| Crystal | Space group | Method | Remark | Enthalpy of mixing ΔH_mix from the P312 end members RbGaGeBr6 and RbGaGeCl6 [meV atom⁻¹] |
|---|---|---|---|---|
| Br2Cl4GaGeRb | C2, no. 5 | TPSSh | doubtful: it includes the strain energy of another functional's geometry | 0.455 |
| BrCl5GaGeRb | P1, no. 1 | TPSSh | doubtful: it includes the strain energy of another functional's geometry | -2.486 |